Calculated properties

MACE-MPA-0 (machine-learned potential) predicts that In2Ga2S5Se (C2) (-4.5% uniaxial strain along [100], other dimensions held) has an energy relative to the unstrained cell of 17.07 meV/atom and a uniaxial stress, positive in tension of -6.014 GPa.